Relaxed structures from a DFT study of the reaction O-InMe(dmp)* + O3 → O-In(dmp)(OOOMe)* (oxidant's insertion; following O-H* + InMe2(dmp) → O-InMe(dmp)* + CH4; the grafted In is bonded to one O of the surface; dmp = 3-dimethylaminopropyl) on α-cristobalite SiO2(101) with 4.9 single silanols per nm²

They can include metastable forms and reference structures, such as a clean host or a free molecule. Learned potentials proposed many of the starting structures, and made any amorphous part.

A slab (C6H30InNO64Si32), relaxed in r2SCAN+rVV10 with the first 40 atoms held:
134
Lattice="12.8567 0 0 -2.0524 12.6918 0 0 0 25" pbc="T T F"
H 7.08 2.814 6
H 3.353 5.987 6
H -0.375 9.16 6
H 8.755 12.333 6
H 1.73 0.184 6.474
H 10.859 3.357 6.474
H 7.132 6.53 6.474
H 3.405 9.703 6.474
O 5.86 1.102 7.332
O 2.133 4.275 7.332
O 11.262 7.448 7.332
O 7.535 10.621 7.332
Si 6.589 2.542 7.355
Si 2.862 5.715 7.355
Si -0.866 8.888 7.355
Si 8.264 12.061 7.355
Si 2.254 0.295 7.843
O 9.267 0.518 7.774
Si 11.383 3.467 7.843
O 5.539 3.691 7.774
Si 7.656 6.64 7.843
O 1.812 6.864 7.774
Si 3.929 9.813 7.843
O 10.941 10.037 7.774
O 0 2.816 7.898
O 9.129 5.989 7.898
O 5.402 9.162 7.898
O 1.675 12.335 7.898
Si 5.232 0.017 8.345
O 2.383 1.84 8.29
Si 1.505 3.19 8.345
O 11.512 5.013 8.29
Si 10.634 6.363 8.345
O 7.785 8.186 8.29
Si 6.907 9.536 8.345
O 4.058 11.358 8.29
O 7.806 2.577 8.414
O 4.078 5.75 8.414
O 0.351 8.923 8.414
O 9.481 12.096 8.414
Si 10.776 11.238 8.848
Si 9.105 1.719 8.856
O 10.407 2.676 8.864
Si 5.376 4.891 8.857
O 6.681 5.845 8.865
Si 1.651 8.069 8.858
O 2.958 9.017 8.862
O -0.777 12.192 8.865
O 5.292 0.657 9.819
O 1.513 3.822 9.83
O 10.656 6.993 9.829
O 6.931 10.174 9.825
O 10.536 10.654 10.333
O 8.924 1.154 10.361
O 5.17 4.332 10.363
O 1.463 7.537 10.374
Si 4.575 0.393 11.236
O 9.179 5.333 11.237
O 5.48 8.492 11.229
O 1.716 11.687 11.155
O 0.024 2.187 11.259
Si 0.843 3.586 11.273
Si 9.969 6.748 11.261
Si 6.251 9.919 11.258
O 3.569 1.627 11.515
O -0.143 4.821 11.615
O 8.949 7.957 11.586
O 5.222 11.116 11.589
Si 9.358 1.357 11.91
Si 5.611 4.52 11.911
Si 1.9 7.791 11.917
Si 11.037 10.861 11.856
O -0.351 10.25 12.056
O 10.831 0.766 12.197
O 7.095 3.942 12.159
O 3.368 7.18 12.199
O -1.713 12.429 12.233
O 9.457 2.923 12.301
O 5.698 6.082 12.317
O 2.003 9.345 12.322
O 5.714 0.397 12.391
Si 12.388 1.124 12.389
O 2.002 3.574 12.401
Si 8.643 4.312 12.385
O 11.115 6.768 12.404
Si 4.931 7.498 12.394
O 7.407 9.943 12.392
Si 1.169 10.747 12.38
Si 3.318 2.679 12.718
Si 8.729 9.078 12.736
Si 4.984 12.232 12.743
O 8.295 0.556 12.831
O 4.574 3.697 12.847
Si -0.393 5.945 12.753
O 0.842 6.984 12.85
O 9.999 10.075 12.83
O 1.322 11.563 13.735
O 8.874 5.028 13.837
O 5.214 8.225 13.833
O -0.18 1.77 13.862
H 3.184 0.884 14.026
H 0.755 1.767 14.119
O 2.972 1.837 14.069
H 6.131 8.184 14.141
H 9.777 4.978 14.178
O -0.708 5.227 14.185
H 8.688 7.419 14.238
O 8.402 8.337 14.154
H 4.977 10.531 14.18
O 4.724 11.465 14.164
H -0.337 4.35 14.326
H 2.67 8.656 14.666
H -0.992 11.327 14.717
H -0.178 9.179 14.816
In 2.225 11.127 15.606
C 2.491 8.978 15.691
C -1.069 11.339 15.802
H 5.39 0.882 15.893
H 1.066 7.339 15.851
C -0.053 9.141 15.903
H 10.807 10.948 16.101
H -0.981 12.372 16.144
C 1.207 8.35 16.246
H -0.949 8.657 16.32
H 3.365 8.681 16.27
N 0.02 10.542 16.373
C 4.665 0.344 16.504
H 3.75 0.935 16.552
H 1.279 8.237 17.332
H 5.071 0.23 17.509
C -0.014 10.625 17.834
H 0.035 11.672 18.133
H -0.936 10.184 18.237
H 0.84 10.104 18.266

A slab (C6H30InNO64Si32), relaxed in r2SCAN+rVV10 with the first 40 atoms held:
134
Lattice="12.8567 0 0 -2.0524 12.6918 0 0 0 25" pbc="T T F"
H 7.08 2.814 6
H 3.353 5.987 6
H -0.375 9.16 6
H 8.755 12.333 6
H 1.73 0.184 6.474
H 10.859 3.357 6.474
H 7.132 6.53 6.474
H 3.405 9.703 6.474
O 5.86 1.102 7.332
O 2.133 4.275 7.332
O 11.262 7.448 7.332
O 7.535 10.621 7.332
Si 6.589 2.542 7.355
Si 2.862 5.715 7.355
Si -0.866 8.888 7.355
Si 8.264 12.061 7.355
Si 2.254 0.295 7.843
O 9.267 0.518 7.774
Si 11.383 3.467 7.843
O 5.539 3.691 7.774
Si 7.656 6.64 7.843
O 1.812 6.864 7.774
Si 3.929 9.813 7.843
O 10.941 10.037 7.774
O 0 2.816 7.898
O 9.129 5.989 7.898
O 5.402 9.162 7.898
O 1.675 12.335 7.898
Si 5.232 0.017 8.345
O 2.383 1.84 8.29
Si 1.505 3.19 8.345
O 11.512 5.013 8.29
Si 10.634 6.363 8.345
O 7.785 8.186 8.29
Si 6.907 9.536 8.345
O 4.058 11.358 8.29
O 7.806 2.577 8.414
O 4.078 5.75 8.414
O 0.351 8.923 8.414
O 9.481 12.096 8.414
Si 10.778 11.239 8.844
Si 9.105 1.719 8.855
O 10.407 2.676 8.863
Si 5.375 4.891 8.858
O 6.681 5.844 8.866
Si 1.647 8.069 8.852
O 2.959 9.011 8.865
O -0.775 12.193 8.864
O 5.307 0.655 9.82
O 1.532 3.828 9.826
O 10.645 6.991 9.832
O 6.943 10.144 9.84
O 10.55 10.659 10.33
O 8.929 1.149 10.359
O 5.161 4.335 10.364
O 1.415 7.528 10.357
Si 4.615 0.359 11.243
O 0.049 2.171 11.226
O 1.792 11.634 11.151
Si 0.867 3.569 11.265
O 9.194 5.327 11.257
Si 9.985 6.743 11.28
O 5.532 8.463 11.288
Si 6.308 9.889 11.296
O 3.581 1.567 11.537
O -0.125 4.79 11.622
O 8.977 7.951 11.638
O 5.275 11.086 11.626
Si 11.084 10.871 11.839
Si 9.387 1.349 11.901
Si 5.617 4.491 11.911
Si 1.898 7.74 11.886
O -0.306 10.241 12.014
O 7.105 3.909 12.12
O 3.363 7.082 12.07
O 10.863 0.752 12.166
O -1.653 12.439 12.217
O 9.482 2.914 12.294
O 2.034 9.285 12.326
O 5.756 0.375 12.394
Si 12.418 1.118 12.364
O 2.026 3.538 12.393
Si 8.645 4.292 12.384
O 5.689 6.042 12.366
O 11.15 6.745 12.402
Si 4.901 7.45 12.377
O 7.46 9.91 12.43
Si 1.217 10.7 12.365
Si 3.334 2.638 12.722
O 8.338 0.547 12.836
O 4.596 3.648 12.846
Si -0.373 5.91 12.763
Si 8.811 9.085 12.791
O 10.054 10.116 12.829
Si 5.03 12.219 12.758
O 0.87 6.942 12.857
O 1.359 11.508 13.727
O -0.167 1.781 13.833
O 5.095 8.218 13.808
O 8.805 4.982 13.853
H 3.194 0.861 14.042
H 0.764 1.77 14.104
O 2.984 1.814 14.084
H 9.707 5.064 14.186
O -0.669 5.191 14.196
O 4.764 11.476 14.192
H -0.391 4.273 14.287
H 8.341 7.536 14.319
O 8.727 8.415 14.264
H 5.145 10.591 14.254
H 4.585 7.891 14.555
H 2.636 8.628 14.631
H -0.967 11.275 14.681
H -0.167 9.116 14.778
In 2.219 11.072 15.604
C 2.485 8.915 15.672
H 1.062 7.268 15.819
C -1.065 11.272 15.764
H 5.377 0.821 15.912
C -0.053 9.072 15.866
H 10.809 10.868 16.036
H -0.99 12.299 16.123
C 1.202 8.277 16.219
H -0.955 8.588 16.268
H 3.36 8.615 16.254
N 0.018 10.471 16.345
C 4.668 0.272 16.53
H 3.75 0.855 16.604
H 1.268 8.163 17.304
H 5.093 0.145 17.525
C -0.038 10.544 17.807
H 0.008 11.589 18.113
H 0.808 10.019 18.249
H -0.967 10.102 18.191

A slab (C6H30InNO64Si32), relaxed in r2SCAN+rVV10 with the first 40 atoms held:
134
Lattice="12.8567 0 0 -2.0524 12.6918 0 0 0 25" pbc="T T F"
H 7.08 2.814 6
H 3.353 5.987 6
H -0.375 9.16 6
H 8.755 12.333 6
H 1.73 0.184 6.474
H 10.859 3.357 6.474
H 7.132 6.53 6.474
H 3.405 9.703 6.474
O 5.86 1.102 7.332
O 2.133 4.275 7.332
O 11.262 7.448 7.332
O 7.535 10.621 7.332
Si 6.589 2.542 7.355
Si 2.862 5.715 7.355
Si -0.866 8.888 7.355
Si 8.264 12.061 7.355
Si 2.254 0.295 7.843
O 9.267 0.518 7.774
Si 11.383 3.467 7.843
O 5.539 3.691 7.774
Si 7.656 6.64 7.843
O 1.812 6.864 7.774
Si 3.929 9.813 7.843
O 10.941 10.037 7.774
O 0 2.816 7.898
O 9.129 5.989 7.898
O 5.402 9.162 7.898
O 1.675 12.335 7.898
Si 5.232 0.017 8.345
O 2.383 1.84 8.29
Si 1.505 3.19 8.345
O 11.512 5.013 8.29
Si 10.634 6.363 8.345
O 7.785 8.186 8.29
Si 6.907 9.536 8.345
O 4.058 11.358 8.29
O 7.806 2.577 8.414
O 4.078 5.75 8.414
O 0.351 8.923 8.414
O 9.481 12.096 8.414
Si 10.774 11.238 8.847
Si 9.107 1.721 8.851
O 10.409 2.677 8.864
Si 5.377 4.892 8.856
O 6.681 5.846 8.864
Si 1.65 8.069 8.86
O 2.958 9.016 8.862
O -0.774 12.186 8.867
O 5.278 0.611 9.842
O 1.538 3.821 9.828
O 10.667 7.001 9.824
O 6.935 10.165 9.828
O 10.495 10.675 10.334
O 8.93 1.161 10.355
O 5.179 4.332 10.361
O 1.454 7.547 10.379
O 0.119 2.1 11.219
O 9.186 5.323 11.2
O 5.475 8.499 11.247
Si 4.617 0.349 11.289
Si 0.88 3.532 11.266
Si 9.985 6.731 11.252
Si 6.264 9.918 11.267
O 1.779 11.631 11.287
O 3.602 1.578 11.573
O -0.163 4.717 11.613
O 8.967 7.933 11.597
O 5.258 11.131 11.602
Si 11.031 10.827 11.849
Si 9.399 1.373 11.89
Si 5.636 4.521 11.905
Si 1.891 7.734 11.93
O -0.36 10.185 11.955
O 10.871 0.766 12.143
O 7.119 3.934 12.143
O 3.374 7.14 12.17
O 9.507 2.938 12.282
O 5.724 6.084 12.313
O -1.694 12.377 12.302
O 5.766 0.382 12.43
Si 12.428 1.093 12.373
O 2.033 3.541 12.4
Si 8.666 4.311 12.362
O 11.137 6.713 12.389
Si 4.926 7.485 12.392
O 1.958 9.263 12.437
O 7.424 9.919 12.397
Si 1.123 10.671 12.438
Si 3.359 2.669 12.741
Si -0.397 5.851 12.744
Si 8.738 9.048 12.75
O 8.347 0.596 12.83
O 4.604 3.701 12.846
O 0.863 6.859 12.832
O 10.012 10.041 12.839
Si 5.061 12.242 12.772
O -0.185 1.806 13.825
O 8.895 5.04 13.809
O 5.155 8.196 13.849
O 1.109 11.428 13.838
H 3.247 0.927 14.121
H 0.729 1.776 14.146
O 3.044 1.878 14.13
H 9.796 4.986 14.155
O -0.726 5.127 14.169
H 8.686 7.382 14.236
H 6.069 8.189 14.168
O 8.407 8.303 14.162
H 4.935 10.536 14.178
O 4.944 11.5 14.209
H -0.436 4.211 14.259
H -0.96 8.548 14.283
H 2.55 9.154 15.047
H 1.046 7.665 15.233
C -0.785 8.816 15.325
In -0.104 10.873 15.477
H 3.234 10.638 15.698
H 11.116 8.731 15.848
C 0.29 7.938 15.973
C 2.805 9.675 15.967
H 0.458 0.384 16.065
H 2.169 0.768 16.341
H -0.128 6.988 16.322
C 1.398 0.009 16.47
H 3.544 9.082 16.521
N 1.604 9.895 16.787
C 0.965 8.611 17.162
H -0.796 12.517 17.535
H 1.716 7.952 17.62
H 2.403 11.616 17.684
H 0.215 8.842 17.926
C 1.959 10.666 17.982
H 2.681 10.119 18.602
H 1.065 10.865 18.574

A slab (C6H30InNO64Si32), relaxed in r2SCAN+rVV10 with the first 40 atoms held:
134
Lattice="12.8567 0 0 -2.0524 12.6918 0 0 0 25" pbc="T T F"
H 7.08 2.814 6
H 3.353 5.987 6
H -0.375 9.16 6
H 8.755 12.333 6
H 1.73 0.184 6.474
H 10.859 3.357 6.474
H 7.132 6.53 6.474
H 3.405 9.703 6.474
O 5.86 1.102 7.332
O 2.133 4.275 7.332
O 11.262 7.448 7.332
O 7.535 10.621 7.332
Si 6.589 2.542 7.355
Si 2.862 5.715 7.355
Si -0.866 8.888 7.355
Si 8.264 12.061 7.355
Si 2.254 0.294 7.843
O 9.266 0.518 7.774
Si 11.383 3.467 7.843
O 5.539 3.691 7.774
Si 7.656 6.64 7.843
O 1.812 6.864 7.774
Si 3.929 9.813 7.843
O 10.942 10.037 7.774
O 0 2.816 7.898
O 9.129 5.989 7.898
O 5.402 9.162 7.898
O 1.675 12.335 7.898
Si 5.232 0.017 8.345
O 2.383 1.84 8.29
Si 1.505 3.19 8.345
O 11.512 5.013 8.29
Si 10.634 6.363 8.345
O 7.785 8.186 8.29
Si 6.907 9.536 8.345
O 4.058 11.358 8.29
O 7.806 2.577 8.414
O 4.078 5.75 8.414
O 0.351 8.923 8.414
O 9.48 12.096 8.414
Si 10.776 11.238 8.848
Si 9.105 1.719 8.856
O 10.407 2.676 8.864
Si 5.376 4.891 8.858
O 6.681 5.844 8.865
Si 1.652 8.069 8.858
O 2.958 9.017 8.862
O -0.778 12.192 8.865
O 5.293 0.66 9.818
O 1.512 3.822 9.83
O 10.656 6.994 9.829
O 6.931 10.176 9.823
O 10.536 10.651 10.332
O 8.926 1.154 10.362
O 5.17 4.332 10.363
O 1.466 7.537 10.375
Si 4.576 0.396 11.235
O 9.181 5.334 11.238
O 5.482 8.493 11.227
O 1.715 11.692 11.152
O 0.022 2.192 11.264
Si 0.843 3.59 11.275
Si 9.969 6.75 11.262
Si 6.252 9.921 11.257
O 3.571 1.632 11.516
O -0.14 4.826 11.617
O 8.949 7.958 11.587
O 5.222 11.117 11.59
Si 9.359 1.357 11.911
Si 5.612 4.522 11.912
Si 1.904 7.794 11.917
Si 11.038 10.861 11.854
O -0.349 10.251 12.055
O 10.832 0.766 12.199
O 7.097 3.943 12.158
O 3.371 7.184 12.203
O -1.712 12.43 12.226
O 9.458 2.923 12.3
O 5.701 6.084 12.315
O 2.006 9.349 12.319
O 5.715 0.399 12.39
Si 12.389 1.124 12.391
O 2.003 3.577 12.402
Si 8.644 4.312 12.385
O 11.115 6.773 12.405
Si 4.934 7.5 12.394
O 7.409 9.947 12.39
Si 1.171 10.75 12.378
Si 3.319 2.683 12.719
Si 8.73 9.08 12.735
Si 4.984 12.233 12.744
O 8.295 0.557 12.831
O 4.576 3.7 12.849
Si -0.391 5.952 12.754
O 0.844 6.99 12.85
O 10.001 10.076 12.83
O 1.322 11.563 13.734
O 8.874 5.027 13.838
O 5.221 8.227 13.832
O -0.178 1.76 13.866
H 3.189 0.888 14.029
H 0.758 1.759 14.122
O 2.973 1.841 14.07
H 6.14 8.189 14.137
H 9.775 4.972 14.183
O -0.707 5.239 14.188
H 8.693 7.428 14.244
O 8.399 8.342 14.154
H 4.973 10.534 14.182
O 4.722 11.467 14.165
H -0.311 4.377 14.349
H 2.706 8.662 14.657
H -0.979 11.346 14.694
H -0.164 9.185 14.75
In 2.21 11.118 15.612
C 2.491 8.971 15.679
H 1.068 7.323 15.762
C -0.06 9.119 15.838
C -1.086 11.313 15.776
H 5.287 0.914 15.852
H 10.787 10.897 16.031
C 1.196 8.324 16.187
H -0.962 8.621 16.224
H -1.024 12.331 16.162
H 3.349 8.677 16.282
N -0.003 10.507 16.346
C 4.635 0.337 16.508
H 3.702 0.887 16.634
H 1.244 8.182 17.27
H 5.12 0.23 17.477
C -0.065 10.552 17.809
H -0.023 11.59 18.137
H 0.781 10.019 18.242
H -0.994 10.099 18.181

A slab (C6H30InNO67Si32), relaxed in r2SCAN+rVV10 with the first 40 atoms held:
137
Lattice="12.8567 0 0 -2.0524 12.6918 0 0 0 25" pbc="T T F"
H 7.08 2.814 6
H 3.353 5.987 6
H -0.375 9.16 6
H 8.755 12.333 6
H 1.73 0.184 6.474
H 10.859 3.357 6.474
H 7.132 6.53 6.474
H 3.405 9.703 6.474
O 5.86 1.102 7.332
O 2.133 4.275 7.332
O 11.262 7.448 7.332
O 7.535 10.621 7.332
Si 6.589 2.542 7.355
Si 2.862 5.715 7.355
Si -0.866 8.888 7.355
Si 8.264 12.061 7.355
Si 2.254 0.294 7.843
O 9.266 0.518 7.774
Si 11.383 3.467 7.843
O 5.539 3.691 7.774
Si 7.656 6.64 7.843
O 1.812 6.864 7.774
Si 3.929 9.813 7.843
O 10.942 10.037 7.774
O 0 2.816 7.898
O 9.129 5.989 7.898
O 5.402 9.162 7.898
O 1.675 12.335 7.898
Si 5.232 0.017 8.345
O 2.383 1.84 8.29
Si 1.505 3.19 8.345
O 11.512 5.013 8.29
Si 10.634 6.363 8.345
O 7.785 8.186 8.29
Si 6.907 9.536 8.345
O 4.058 11.358 8.29
O 7.806 2.577 8.414
O 4.078 5.75 8.414
O 0.351 8.923 8.414
O 9.48 12.096 8.414
Si 1.646 8.064 8.847
Si 10.775 11.24 8.841
Si 9.106 1.718 8.854
O 10.408 2.675 8.863
Si 5.378 4.894 8.855
O 6.682 5.848 8.864
O 2.954 9.012 8.867
O -0.774 12.189 8.867
O 5.263 0.655 9.825
O 1.561 3.808 9.838
O 10.67 6.998 9.828
O 6.937 10.152 9.839
O 1.406 7.464 10.327
O 10.518 10.666 10.324
O 8.935 1.135 10.351
O 5.192 4.351 10.366
O 0.169 2.067 11.215
O 9.305 5.273 11.247
O 1.887 11.59 11.23
Si 4.66 0.343 11.289
Si 0.933 3.492 11.285
Si 10.055 6.705 11.285
O 5.554 8.466 11.301
Si 6.346 9.881 11.314
O 3.61 1.51 11.68
O -0.107 4.667 11.667
O 9.02 7.877 11.677
O 5.33 11.062 11.721
Si 1.966 7.623 11.832
O -0.256 10.139 11.836
Si -1.721 10.802 11.807
Si 9.456 1.31 11.877
Si 5.707 4.507 11.894
O 3.44 6.978 11.937
O 10.935 0.686 12.07
O 7.188 3.895 12.064
Si 12.481 1.032 12.342
O 9.571 2.871 12.279
O 2.095 9.166 12.275
Si 1.245 10.557 12.314
O -1.582 12.349 12.268
O 5.851 0.409 12.377
O 2.076 3.477 12.433
Si 8.73 4.245 12.366
O 5.792 6.05 12.377
O 11.246 6.716 12.383
Si 4.934 7.418 12.371
O 7.535 9.871 12.411
O 8.439 0.524 12.848
Si 3.429 2.664 12.799
O 4.693 3.668 12.834
Si -0.313 5.835 12.765
O 0.972 6.817 12.833
Si 8.867 9.039 12.798
O 10.15 10.022 12.824
Si 5.097 12.236 12.817
O -0.187 1.718 13.816
O 8.863 4.92 13.841
O 1.28 11.188 13.756
O 4.988 8.063 13.867
H 4.924 9.023 13.944
H 0.706 1.674 14.179
H 9.757 5.035 14.182
O -0.633 5.175 14.224
H -0.328 8.997 14.169
O 3.158 2.03 14.276
H -0.383 4.251 14.331
O 8.784 8.419 14.294
O 4.822 11.561 14.257
H 8.201 7.664 14.419
H 3.897 1.623 14.754
H 4.089 11.981 14.778
H 1.865 8.652 14.909
C -0.713 8.977 15.186
H -1.562 9.657 15.258
H -1.058 7.962 15.412
In 0.816 11.638 15.648
O 2.767 12.613 15.688
H 3.636 10.234 15.776
C 1.515 8.488 15.932
H 1.157 7.45 15.989
N 0.347 9.386 16.132
H -1.726 12.511 16.077
H 1.492 1.106 16.46
C 1.277 0.044 16.56
H 3.41 7.913 16.652
C 3.384 10.006 16.814
C 2.668 8.675 16.906
O 3.098 12.35 17.039
O 2.494 11.026 17.315
H 4.291 10.022 17.42
C -0.186 9.284 17.501
H -1.117 9.847 17.558
H -0.837 12.485 17.618
H -0.394 8.237 17.753
H 2.364 8.476 17.937
H 0.519 9.698 18.219

A slab (C6H30InNO67Si32), relaxed in r2SCAN+rVV10 with the first 40 atoms held:
137
Lattice="12.8567 0 0 -2.0524 12.6918 0 0 0 25" pbc="T T F"
H 7.08 2.814 6
H 3.353 5.987 6
H -0.375 9.16 6
H 8.755 12.333 6
H 1.73 0.184 6.474
H 10.859 3.357 6.474
H 7.132 6.53 6.474
H 3.405 9.703 6.474
O 5.86 1.102 7.332
O 2.133 4.275 7.332
O 11.262 7.448 7.332
O 7.535 10.621 7.332
Si 6.589 2.542 7.355
Si 2.862 5.715 7.355
Si -0.866 8.888 7.355
Si 8.264 12.061 7.355
Si 2.254 0.294 7.843
O 9.266 0.518 7.774
Si 11.383 3.467 7.843
O 5.539 3.691 7.774
Si 7.656 6.64 7.843
O 1.812 6.864 7.774
Si 3.929 9.813 7.843
O 10.942 10.037 7.774
O 0 2.816 7.898
O 9.129 5.989 7.898
O 5.402 9.162 7.898
O 1.675 12.335 7.898
Si 5.232 0.017 8.345
O 2.383 1.84 8.29
Si 1.505 3.19 8.345
O 11.512 5.013 8.29
Si 10.634 6.363 8.345
O 7.785 8.186 8.29
Si 6.907 9.536 8.345
O 4.058 11.358 8.29
O 7.806 2.577 8.414
O 4.078 5.75 8.414
O 0.351 8.923 8.414
O 9.48 12.096 8.414
Si 1.647 8.066 8.85
Si 9.106 1.72 8.856
O 10.408 2.675 8.864
Si 5.375 4.89 8.855
O 6.679 5.845 8.865
O 2.956 9.014 8.865
Si 10.781 11.239 8.85
O -0.775 12.196 8.863
O 5.284 0.677 9.81
O 1.528 3.84 9.82
O 10.66 7 9.826
O 6.913 10.137 9.849
O 5.171 4.305 10.349
O 1.412 7.503 10.345
O 10.589 10.672 10.349
O 8.934 1.158 10.364
Si 4.594 0.398 11.234
O 0.064 2.183 11.234
O 9.182 5.356 11.239
O 1.787 11.662 11.167
Si 0.859 3.594 11.259
Si 9.984 6.765 11.266
Si 6.292 9.918 11.323
O 5.492 8.514 11.366
O 3.551 1.594 11.547
O -0.147 4.806 11.607
O 8.985 7.986 11.601
O 5.29 11.143 11.662
Si 9.401 1.379 11.901
Si 5.64 4.497 11.889
Si 1.919 7.709 11.866
Si -1.757 10.886 11.871
O 3.373 7.043 12.045
O 7.122 3.9 12.115
O -0.286 10.275 12.091
O 10.871 0.771 12.173
O 9.513 2.948 12.276
O 5.738 6.055 12.284
O 2.061 9.267 12.268
O -1.65 12.456 12.251
O 5.749 0.443 12.368
Si 12.424 1.138 12.377
O 2.023 3.597 12.383
Si 8.655 4.313 12.369
O 11.14 6.765 12.399
Si 4.898 7.43 12.42
O 7.463 9.932 12.442
Si 1.264 10.685 12.369
Si 3.326 2.696 12.71
O 4.607 3.675 12.834
Si -0.383 5.927 12.752
O 0.868 6.949 12.847
Si 8.81 9.09 12.782
O 10.057 10.12 12.84
Si 5.021 12.299 12.762
O 8.344 0.604 12.852
O -0.168 1.819 13.841
O 8.829 5.015 13.833
O 1.503 11.428 13.757
O 4.923 7.968 13.934
H 3.208 0.967 14.091
H 0.764 1.832 14.107
O 2.95 1.901 14.09
H 9.729 5.033 14.184
O -0.683 5.205 14.184
H 8.518 7.415 14.231
O 8.682 8.364 14.222
O 4.657 11.645 14.211
H -0.394 4.29 14.279
H 5.587 8.541 14.347
H 2.36 9.006 14.468
H 5.28 11.032 14.736
H -0.122 9.659 15.074
H -0.565 11.876 15.13
C 2.448 8.802 15.53
In 2.68 11.511 15.475
H 5.525 1.394 15.639
O 5.941 9.954 15.578
H 3.391 8.388 15.848
H 0.795 7.562 15.917
C 0.146 9.571 16.13
C -0.399 11.907 16.206
C 1.217 8.506 16.298
C 5.004 0.765 16.361
H 2.002 0.208 16.488
H 4.074 1.257 16.639
N 0.614 10.902 16.567
H -0.764 9.303 16.684
O 5.232 9.699 16.683
H -1.345 11.703 16.723
O 4.173 10.509 16.89
H 5.635 0.639 17.24
H 1.442 8.328 17.352
C 0.864 10.948 18.015
H 1.678 10.275 18.28
H 1.156 11.961 18.29
H -0.037 10.672 18.576

A slab (C6H30InNO67Si32), relaxed in r2SCAN+rVV10 with the first 40 atoms held:
137
Lattice="12.8567 0 0 -2.0524 12.6918 0 0 0 25" pbc="T T F"
H 7.08 2.814 6
H 3.353 5.987 6
H -0.375 9.16 6
H 8.755 12.333 6
H 1.73 0.184 6.474
H 10.859 3.357 6.474
H 7.132 6.53 6.474
H 3.405 9.703 6.474
O 5.86 1.102 7.332
O 2.133 4.275 7.332
O 11.262 7.448 7.332
O 7.535 10.621 7.332
Si 6.589 2.542 7.355
Si 2.862 5.715 7.355
Si -0.866 8.888 7.355
Si 8.264 12.061 7.355
Si 2.254 0.294 7.843
O 9.266 0.518 7.774
Si 11.383 3.467 7.843
O 5.539 3.691 7.774
Si 7.656 6.64 7.843
O 1.812 6.864 7.774
Si 3.929 9.813 7.843
O 10.942 10.037 7.774
O 0 2.816 7.898
O 9.129 5.989 7.898
O 5.402 9.162 7.898
O 1.675 12.335 7.898
Si 5.232 0.017 8.345
O 2.383 1.84 8.29
Si 1.505 3.19 8.345
O 11.512 5.013 8.29
Si 10.634 6.363 8.345
O 7.785 8.186 8.29
Si 6.907 9.536 8.345
O 4.058 11.358 8.29
O 7.806 2.577 8.414
O 4.078 5.75 8.414
O 0.351 8.923 8.414
O 9.48 12.096 8.414
Si 9.108 1.722 8.85
Si 10.775 11.239 8.843
O 10.408 2.679 8.861
Si 5.375 4.888 8.854
O 6.679 5.844 8.865
Si 1.65 8.069 8.861
O 2.957 9.015 8.863
O -0.776 12.19 8.867
O 5.296 0.631 9.832
O 1.541 3.833 9.822
O 10.675 7.004 9.823
O 6.897 10.148 9.844
O 5.167 4.289 10.342
O 10.517 10.659 10.327
O 8.948 1.162 10.353
O 1.446 7.547 10.38
O 0.086 2.149 11.22
O 9.158 5.355 11.188
Si 9.976 6.75 11.247
O 1.768 11.643 11.216
Si 4.62 0.358 11.269
Si 0.876 3.563 11.258
O 5.458 8.524 11.333
Si 6.257 9.934 11.313
O 3.587 1.578 11.545
O -0.144 4.769 11.596
O 8.975 7.964 11.584
O 5.281 11.162 11.68
Si 11.043 10.851 11.838
Si 9.401 1.404 11.888
Si 5.63 4.496 11.881
Si 1.899 7.748 11.926
O -0.348 10.215 11.998
O 7.116 3.909 12.115
O 10.867 0.786 12.174
O 9.534 2.978 12.246
O 5.717 6.061 12.241
O 3.358 7.11 12.163
O -1.685 12.413 12.24
Si 8.652 4.323 12.338
O 5.737 0.373 12.434
Si 12.426 1.118 12.366
O 2.03 3.557 12.391
O 11.118 6.723 12.396
Si 4.912 7.452 12.427
O 1.977 9.289 12.398
O 7.442 9.92 12.419
Si 1.157 10.695 12.395
Si 3.348 2.666 12.716
Si -0.396 5.887 12.734
O 8.327 0.677 12.827
O 4.604 3.679 12.837
O 0.837 6.924 12.85
Si 8.766 9.064 12.755
O 10.027 10.077 12.838
Si 5.063 12.293 12.835
O -0.141 1.792 13.83
O 8.855 5.054 13.791
O 1.185 11.52 13.765
O 5.092 8.006 13.932
H 3.166 0.888 14.004
H 0.797 1.815 14.076
O 2.997 1.845 14.087
H 9.75 5 14.149
H -0.425 4.225 14.235
O -0.701 5.146 14.161
H 8.606 7.348 14.172
H 5.956 8.306 14.23
O 8.555 8.313 14.184
O 5.032 11.708 14.323
H -0.491 9.1 14.541
H 4.464 10.964 14.623
H -1.222 11.396 14.565
H 1.832 8.101 15.007
O 3.239 9.968 15.223
C -0.716 9.01 15.609
C -1.4 11.322 15.634
H -0.294 6.942 15.704
H 11.063 8.809 15.688
H 10.421 11.014 15.809
In 1.642 11.217 15.758
C 1.558 7.88 16.04
H -1.234 12.301 16.085
C 0.054 7.845 16.213
N -0.459 10.345 16.223
H 2.021 6.94 16.347
O 3.431 9.232 16.428
H 4.748 0.788 16.754
O 2.076 8.938 16.875
H 3.001 0.82 17.043
C 3.893 0.196 17.078
H -0.201 7.707 17.267
C -0.664 10.315 17.682
H 11.197 9.924 17.92
H -0.581 11.33 18.068
H 2.009 12.542 18.096
H 0.094 9.698 18.159
